First-principles data

| Compound | Space group | Method | Remark | Bulk modulus [GPa] |
|---|---|---|---|---|
| Y2MnNi3Ge4 | C222 | DFT-r2SCAN | doubtful: a missing or small moment may come from starting with too little spin, or none | 131 |
| MgCuAgSiSe4 | I-4 | DFT-PBEsol | - | 62 |
| tetragonal Zn$_{2}$NiSc$_{3}$ | No. 123 | DFT-PBEsol | - | 93 |
| TaW2B6 | R-3m | DFT-HSE06 | - | 330 |